Within rev-vdW-DF2, Y2S2Se (R-3m) (on the lattice of Bi2S2Se) is found to have a bulk modulus of 24 GPa.